Q: What does r²SCAN give for trigonal BaCu2Te2 in P-3m1, #164?
A: The formation energy is -0.79 eV per atom.

Task: estimate the r²SCAN result for trigonal ReTi2 in P-3m1, #164.
Answer: density 10.00 g/cm³, mean distance to the nearest neighbour 2.660 Å, lattice constant a 4.373 Å, lattice constant c 2.826 Å and mean distance from the Re site to its 8 nearest neighbours 2.701 Å

Task: estimate the SevenNet-0 (machine-learned potential) result for trigonal CSiSn in P-3m1, #164 (+3% uniaxial strain along [1-100]).
Answer: lowest optical phonon at the zone centre (negative if imaginary) 54.14 cm⁻¹

Task: estimate the PBEsol+DMFT result for monoclinic Cu2S3TeV in Cm, #8.
Answer: calculated band gap 0.00 eV

Task: estimate the TPSS result for HfPdNiAl in F-43m.
Answer: calculated band gap 0.00 eV

Task: estimate the LDA result for tetragonal Al5CdPt in P4/mmm, #123.
Answer: formation energy -0.26 eV per atom

Task: estimate the r²SCAN result for K2Sn2Se5O in P1.
Answer: density 3.945 g/cm³, mean distance to the nearest neighbour 2.469 Å, lattice constant a 7.054 Å, lattice constant b 7.426 Å, lattice constant c 7.494 Å and mean distance from the O site to its 2 nearest neighbours 1.955 Å

Q: What does OFR2 give for cubic Cs2H6Si in Fm-3m, #225?
A: The electron effective mass is 0.44 electron masses.